Ni5PtCo2 (space group I4/mmm) was studied in PBEsol+DMFT, where its largest lasting moment of a d shell in the paramagnet equals 1.429 μB, its largest instantaneous moment of a d shell equals 1.814 μB and its mass enhancement of the quasiparticles equals 2.997.

monoclinic YInGe2O7 (space group C2) (+2% biaxial strain in (001), no Poisson relaxation) was studied in DFT-r2SCAN, where its mean distance to the nearest neighbour equals 1.845 Å, its shortest distance from O to its first shell of neighbours equals 1.756 Å and its longest distance from O to its first shell of neighbours equals 1.773 Å.